Calculated properties

Calculations on monoclinic Au3P11 [Cm] with HSE06 with spin–orbit coupling yield a undoped conductivity over relaxation time (best conducting, 600 K) of 0.00032 ×10¹⁸ per Ω m s, a undoped conductivity over relaxation time (best conducting, 900 K) of 0.017 ×10¹⁸ per Ω m s, a undoped conductivity over relaxation time (second, 600 K) of 0.00015 ×10¹⁸ per Ω m s, a undoped conductivity over relaxation time (second, 900 K) of 0.0082 ×10¹⁸ per Ω m s, a undoped conductivity over relaxation time (third, 600 K) of 0.00013 ×10¹⁸ per Ω m s and a undoped conductivity over relaxation time (third, 900 K) of 0.0071 ×10¹⁸ per Ω m s.